cubic La₃Au₃Sb₄ (I-43d) | HSE06 + spin-orbit coupling | undoped carriers of each sign (600 K) 4.8e+16 per cm³ | undoped carriers of each sign (900 K) 1.2e+18 per cm³